Calculated properties

Q: What does rev-vdW-DF2 give for the decomposition of IrCl(CO)3* to IrCl(CO)2* + CO* on CH3-covered Al/Ir-terminated IrAl(110) at 5.9 CH3/nm² (simulation cell of 1.02 nm² in the surface plane)?
A: The Ir–C distance in the transition state, breaking bond is 3.18 Å, the ν_imag of the transition state (magnitude, slab frozen) is 30 cm⁻¹, the q_Bader(ads) at the TS is -1.10 e and the ZPE difference between transition state and initial state is 0.00 eV.